Computed values

With DFT-r2SCAN, we obtain for In2NiBa6 (space group No. 14) an EFG V_zz (Ni) of -1.67 ×10²¹ V/m², a (V_xx − V_yy)/V_zz at the Ni site of 0.80, an abs(C_Q) for Ni of 6.54 MHz, a highest zero-field quadrupole resonance frequency of the Ni nuclei of 3.60 MHz, an EFG V_zz (In) of -5.10 ×10²¹ V/m² and a (V_xx − V_yy)/V_zz at the In site of 0.34.
With DFT-r2SCAN, we obtain for BaMn3Ge2 (space group P63/mmc) an EFG V_zz (Ba) of -8.40 ×10²¹ V/m², a (V_xx − V_yy)/V_zz at the Ba site of 0.00, an abs(C_Q) for Ba of 47.9 MHz, a highest zero-field quadrupole resonance frequency of the Ba nuclei of 24.0 MHz, an EFG V_zz (Ge) of 1.62 ×10²¹ V/m² and a (V_xx − V_yy)/V_zz at the Ge site of 0.00.
With DFT-r2SCAN, we obtain for PtRhCaGe2 (space group No. 119) an EFG V_zz (Ca) of -1.08 ×10²¹ V/m², a (V_xx − V_yy)/V_zz at the Ca site of 0.00, an abs(C_Q) for Ca of 1.07 MHz, a highest zero-field quadrupole resonance frequency of the Ca nuclei of 0.228 MHz, an EFG V_zz (Rh) of -2.80 ×10²¹ V/m² and a (V_xx − V_yy)/V_zz at the Rh site of 0.00.
With r2SCAN+rVV10, we obtain for C6H7CdI2NO (space group P-1) an EFG V_zz (O) of 26.2 ×10²¹ V/m², a (V_xx − V_yy)/V_zz at the O site of 0.42, an abs(C_Q) for O of 16.2 MHz and a highest zero-field quadrupole resonance frequency of the O nuclei of 4.71 MHz.
With DFT-r2SCAN, we obtain for Zn2Ag4Sr (space group No. 139) an EFG V_zz (Zn) of 0.26 ×10²¹ V/m², a (V_xx − V_yy)/V_zz at the Zn site of 0.00, an abs(C_Q) for Zn of 0.773 MHz and a highest zero-field quadrupole resonance frequency of the Zn nuclei of 0.232 MHz.
Calculations on AgRuTi4 (space group No. 123) with DFT-r2SCAN yield an EFG V_zz (Ru) of 2.19 ×10²¹ V/m², a (V_xx − V_yy)/V_zz at the Ru site of 0.00, an abs(C_Q) for Ru of 24.4 MHz, a highest zero-field quadrupole resonance frequency of the Ru nuclei of 7.32 MHz, an EFG V_zz (Ag) of -5.94 ×10²¹ V/m² and a (V_xx − V_yy)/V_zz at the Ag site of 0.00.
Calculations on ScCuBaTe3 (space group No. 63) with r2SCAN+rVV10 yield an EFG V_zz (Ba) of 0.81 ×10²¹ V/m², a (V_xx − V_yy)/V_zz at the Ba site of 0.74, an abs(C_Q) for Ba of 4.65 MHz, a highest zero-field quadrupole resonance frequency of the Ba nuclei of 2.53 MHz, an EFG V_zz (Cu) of 0.33 ×10²¹ V/m² and a (V_xx − V_yy)/V_zz at the Cu site of 0.91.
Calculations on CuAg2PO4 (space group No. 1) with DFT-r2SCAN yield an EFG V_zz (Cu) of 2.02 ×10²¹ V/m², a (V_xx − V_yy)/V_zz at the Cu site of 0.55, an abs(C_Q) for Cu of 10.7 MHz, a highest zero-field quadrupole resonance frequency of the Cu nuclei of 5.64 MHz, an EFG V_zz (P) of -1.40 ×10²¹ V/m² and a (V_xx − V_yy)/V_zz at the P site of 0.99.
Calculations on C6H16Cl2GeP2 (space group No. 15) with r2SCAN+rVV10 yield an EFG V_zz (Ge) of 16.1 ×10²¹ V/m², a (V_xx − V_yy)/V_zz at the Ge site of 0.95, an abs(C_Q) for Ge of 76.4 MHz, a highest zero-field quadrupole resonance frequency of the Ge nuclei of 11.8 MHz, an EFG V_zz (P) of -3.81 ×10²¹ V/m² and a (V_xx − V_yy)/V_zz at the P site of 0.17.
With DFT-r2SCAN, we obtain for MgZrB2O6 (space group No. 148) an EFG V_zz (Mg) of -0.43 ×10²¹ V/m², a (V_xx − V_yy)/V_zz at the Mg site of 0.00, an abs(C_Q) for Mg of 2.07 MHz, a highest zero-field quadrupole resonance frequency of the Mg nuclei of 0.620 MHz, an EFG V_zz (Zr) of -5.83 ×10²¹ V/m² and a (V_xx − V_yy)/V_zz at the Zr site of 0.00.
With DFT-r2SCAN, we obtain for ZnNi2Hf3 (space group No. 123) an EFG V_zz (Ni) of -0.37 ×10²¹ V/m², a (V_xx − V_yy)/V_zz at the Ni site of 0.00, an abs(C_Q) for Ni of 1.43 MHz, a highest zero-field quadrupole resonance frequency of the Ni nuclei of 0.716 MHz, an EFG V_zz (Zn) of 0.50 ×10²¹ V/m² and a (V_xx − V_yy)/V_zz at the Zn site of 0.00.
With DFT-r2SCAN, we obtain for Zn3NbHf4 (space group No. 123) an EFG V_zz (Nb) of 8.03 ×10²¹ V/m², a (V_xx − V_yy)/V_zz at the Nb site of 0.00, an abs(C_Q) for Nb of 62.1 MHz and a highest zero-field quadrupole resonance frequency of the Nb nuclei of 10.4 MHz.
Calculations on CuFe3Ti4 (space group No. 123) with DFT-r2SCAN yield an EFG V_zz (Cu) of -1.78 ×10²¹ V/m², a (V_xx − V_yy)/V_zz at the Cu site of 0.00, an abs(C_Q) for Cu of 9.49 MHz and a highest zero-field quadrupole resonance frequency of the Cu nuclei of 4.74 MHz.
With DFT-r2SCAN, we obtain for RuNb7 (space group No. 139) an EFG V_zz (Ru) of 1.87 ×10²¹ V/m², a (V_xx − V_yy)/V_zz at the Ru site of 0.00, an abs(C_Q) for Ru of 20.8 MHz and a highest zero-field quadrupole resonance frequency of the Ru nuclei of 6.23 MHz.
With r2SCAN+rVV10, we obtain for BiBa2SbS5 (space group No. 36) an EFG V_zz (Bi) of -21.5 ×10²¹ V/m², a (V_xx − V_yy)/V_zz at the Bi site of 0.10, an abs(C_Q) for Bi of 219 MHz, a highest zero-field quadrupole resonance frequency of the Bi nuclei of 36.5 MHz, an EFG V_zz (Sb) of -7.08 ×10²¹ V/m² and a (V_xx − V_yy)/V_zz at the Sb site of 0.96.
With DFT-r2SCAN, we obtain for W2AcRbO8 (space group No. 12) an EFG V_zz (Rb) of -3.04 ×10²¹ V/m², a (V_xx − V_yy)/V_zz at the Rb site of 0.61, an abs(C_Q) for Rb of 9.82 MHz, a highest zero-field quadrupole resonance frequency of the Rb nuclei of 5.20 MHz, an EFG V_zz (Ac) of 10.7 ×10²¹ V/m² and a (V_xx − V_yy)/V_zz at the Ac site of 0.90.